crystal; space group; theory; calculated band-gap energy [eV]
monoclinic Be35PdSe36; Cm; DFT-HSE06; 1.19
calcium ferrite-type NaScTiO4; -; DFT-HSE06; 4.14
monoclinic CaAu3Sn2; C2/m; DFT-HSE06; 0.00
orthorhombic CeGa4; Imma; DFT-r2SCAN; 0.00